Computed values

| crystal | space group | method | remark | result |
|---|---|---|---|---|
| Li6NO5I | F-43m | DFT-HSE06 | doubtful | m$_h$* (harmonic average over directions) 2.777 m₀ |
| Cd$_2$Zn$_2$STe$_3$ | No. 25 | DFT (LDA) | - | m$_h$* (harmonic average over directions) 0.163 m₀ |
| Ba$_2$AuP | No. 225 | SOGGA11 | - | m$_h$* (harmonic average over directions) 0.252 m₀; G$_{Hill}$ 19.46 GPa; isotropic Young's modulus in the Voigt–Reuss–Hill (VRH) scheme 47.63 GPa; elastic stiffness constant C$_{11}$ 69.62 GPa; elastic stiffness constant C$_{12}$ 8.31 GPa |
| Ga4B2N4AsP | Cm | rSCAN | - | m$_h$* (harmonic average over directions) 0.316 m₀ |